DFT results

Task: estimate the r²SCAN+U result for Rb2MnU3O12 (R-3m).
Answer: mean net atomic charge of Rb from Bader analysis 0.92 e, mean net atomic charge of Mn from Bader analysis 2.08 e, mean net atomic charge of U from Bader analysis 3.05 e and mean net atomic charge of O from Bader analysis -1.09 e

Task: estimate the r2SCAN result for orthorhombic Ag6In5Ga (Immm).
Answer: intraband plasma frequency 8.08 eV, √⟨v_F²⟩ 12.7 ×10⁵ m/s, ρ0 × λ 10.0 ×10⁻¹⁶ Ω m², ωp,min 7.37 eV, largest principal value of ωp 8.54 eV and ρλ product along the best axis 8.95 ×10⁻¹⁶ Ω m²

Q: What does r2SCAN give for orthorhombic CdSnP14 (Pnma)?
A: The hole effective mass along [010] is 0.43 m_0, the m*h,∥c is 2.2 m_0 and the hole effective mass along a is 5.6 m_0.

Task: estimate the r²SCAN shifted to the HSE06 gap result for LiTlPdF6 (P42nm).
Answer: static refractive index n(0) 1.66, ε∞ 2.77, n(589 nm) 1.70, double refraction at long wavelengths 0.039, birefringence at 589 nm 0.035 and Abbe number Vd 21

Q: What does r2SCAN give for tetragonal Co3RhAl4 (P4/mmm)?
A: The modulus of elasticity in shear is 127 GPa, the E is 311 GPa, the Poisson's ratio is 0.23, the density is 6.79 g/cm3, the hydrostatic bulk modulus is 191 GPa and the universal anisotropy factor AU is 0.21.

Q: What does r2SCAN give for orthorhombic Pt3Sn2Bi (Cmcm)?
A: The mean net atomic charge of Pt from Bader analysis is -0.84 e, the mean net atomic charge of Sn from Bader analysis is 0.92 e and the mean net atomic charge of Bi from Bader analysis is 0.68 e.

Q: What does r²SCAN+rVV10 give for monoclinic Tl3RhPa2Se6 (C2/m)?
A: The size of the spin moment per protactinium atom with spin-orbit interaction included is 0.50 μB and the total spin magnetic moment with spin-orbit coupling is 1.18 μB per formula unit.

Task: estimate the r2SCAN result for hexagonal Sr2Ag9Zn6 (P6/mmm).
Answer: Sr-4d N(EF) per eV per Sr atom 0.48, Ag-4d N(EF) per eV per Ag atom 0.040 and Zn-3d N(EF) per eV per Zn atom 0.005

Q: What does r²SCAN+rVV10 give for orthorhombic HoO(NO3) (Pcca) (remark: 4f levels left out)?
A: The energy above the ground-state hull is 0.0 meV per atom and the density is 6.03 g/cm3.

Task: estimate the r²SCAN+rVV10 result for tetragonal Sr2RhBiN (P4/mmm).
Answer: N(EF) 0.51 per eV per atom

Task: estimate the r²SCAN+rVV10 result for cubic Fr2NaLuI6 (Fm-3m).
Answer: energy above the ground-state hull 4 meV per atom, density 5.34 g/cm3 and heat of formation with spin-orbit effects included -1.622 eV per atom

Task: estimate the r2SCAN result for Sr3In2Ga2 (C2/m).
Answer: imaginary part of the interband dielectric function at 0.5 eV 21, imaginary part of the interband dielectric function at 0.75 eV 28, imaginary part of the interband dielectric function at 1 eV 20, imaginary part of the interband dielectric function at 1.25 eV 22, imaginary part of the interband dielectric function at 1.5 eV 18 and imaginary part of the interband dielectric function at 2 eV 18